Calculated properties

AgSbSe (Pnma) (+1.6% uniaxial strain along [001]) was studied in GGA-PBEsol, where its E(ε) − E(0) equals 0.559 meV/atom and its axial stress under uniaxial loading (tensile positive) equals 0.405 GPa.

Within CHGNet 0.3.0 (machine-learned potential), B6As5Sb (Cm) (ε_biax = -2% in the (001) plane) is found to have an E(ε) − E(0) of 5.344 meV/atom and a mean biaxial stress (tension positive) of -2.765 GPa.

MgScIr4 (F-43m) (-0.5% [111] uniaxial strain) was studied in PET-OMat-S (machine-learned potential), where its E(ε) − E(0) equals 0.373 meV/atom and its axial stress under uniaxial loading (tensile positive) equals -1.436 GPa.

Within LDA, Mn2Ge (P63/mmc) (-3% [0001] uniaxial strain) (remark: doubtful) is found to have an E(ε) − E(0) of 13.08 meV/atom and an axial stress under uniaxial loading (tensile positive) of -11.97 GPa.